MoO3 in Cmcm, (100) in-plane biaxial strain of +1.6%, no out-of-plane cell relaxation; r2SCAN+rVV10; mean nearest-neighbor separation: 1.798 Å; d_min(O–first shell): 1.668 Å; longest O bond length in the first coordination shell: 1.957 Å
NbTiVS6 in R3; r2SCAN+D3(BJ); net spin moment: 0.20 μB/atom
Sb10Te3 in R-3m; LDA; N(E) within ~0.4 eV of EF: 0.181 states/eV per atom
InZnPO in Pmc2_1, -2.25% strain along the [100] axis, no transverse cell relaxation; CHGNet 0.3.0 (machine-learned potential) (remark: doubtful: it relaxed to a cell whose proportions differ from the given one's by over 8%); ΔE vs. the undeformed cell: 2.352 meV per atom; σ_uniaxial (tensile > 0): -1.855 GPa
PdPt6Fe5 in Cmmm; PET-OMat-S (machine-learned potential); VRH shear modulus G: 78.02 GPa; Young's modulus E in the Hill approximation: 205.2 GPa; Poisson's ratio νH in the Hill approximation: 0.315; longitudinal wave velocity of the polycrystalline aggregate: 4.375 km/s; vt (polycrystal): 2.274 km/s; ΘD (elastic): 312.3 K
Ta2BaAs2O11 in R-3m, +4.5% shear deformation between [1-100] and [11-20]; r2SCAN (remark: doubtful); hole effective mass mh* harmonically averaged over directions: 1.548 mₑ
MgSrO4 in C2, (100) in-plane biaxial strain of +1.5%, no out-of-plane cell relaxation; TASK; theoretical lowest direct bandgap: 4.729 eV
PaAsTe in P4/nmm; PBEsol; crystal density: 9.859 g cm⁻³; mean nearest-neighbor separation: 2.986 Å; unit-cell edge length a: 4.165 Å; length of lattice vector c: 8.418 Å; avg. NN distance at the Pa site (9 neighbors): 3.051 Å